formula	case	theory	remark	permeation barrier (highest point on the lowest-barrier path through the glass, relative to the free gas) [eV]	percolation barrier for diffusion through the glass, measured from the deepest site [eV]	permeation-barrier zero-point correction ΔE_ZPE [eV]
GeSe2 (amorphous)	one CO molecule, at the bottleneck in one periodic cell, closest contact 3.03 Å between C of the gas and Se of the glass, opening centred 2.15 Å from the nearest atom of the undisturbed structure	r2SCAN+rVV10	not checked against measurements; a learned potential made the glass	0.41	0.68	0.03